First-principles data

Crystal	Symmetry	System	Functional	Result
tin(IV) sulfite	#14	holes	r2SCAN with spin–orbit coupling	Seebeck coefficient S at room temperature and doping concentration 1e+18 cm⁻³ 614 μV K⁻¹; Seebeck coefficient S at room temperature and doping concentration 1e+19 cm⁻³ 417 μV K⁻¹; Seebeck coefficient S at room temperature and doping concentration 1e+20 cm⁻³ 225 μV K⁻¹; Seebeck coefficient S at room temperature and doping concentration 1e+21 cm⁻³ 70 μV K⁻¹
cubic cesium silver indium chloride	-	negative charge carriers (e⁻)	r2SCAN with spin–orbit coupling	Seebeck coefficient S at room temperature and doping concentration 1e+18 cm⁻³ -339 μV K⁻¹; Seebeck coefficient S at room temperature and doping concentration 1e+19 cm⁻³ -156 μV K⁻¹; Seebeck coefficient S at room temperature and doping concentration 1e+20 cm⁻³ -43 μV K⁻¹
LiScS2	R-3m	holes	r2SCAN with spin–orbit coupling	Seebeck coefficient S at room temperature and doping concentration 1e+18 cm⁻³ 575 μV K⁻¹; Seebeck coefficient S at room temperature and doping concentration 1e+19 cm⁻³ 381 μV K⁻¹; Seebeck coefficient S at room temperature and doping concentration 1e+20 cm⁻³ 212 μV K⁻¹; Seebeck coefficient S at room temperature and doping concentration 1e+21 cm⁻³ 75 μV K⁻¹
cubic cesium strontium chloride	-	holes	r2SCAN with spin–orbit coupling	Seebeck coefficient S at room temperature and doping concentration 1e+18 cm⁻³ 749 μV K⁻¹; Seebeck coefficient S at room temperature and doping concentration 1e+19 cm⁻³ 551 μV K⁻¹; Seebeck coefficient S at room temperature and doping concentration 1e+20 cm⁻³ 353 μV K⁻¹; Seebeck coefficient S at room temperature and doping concentration 1e+21 cm⁻³ 162 μV K⁻¹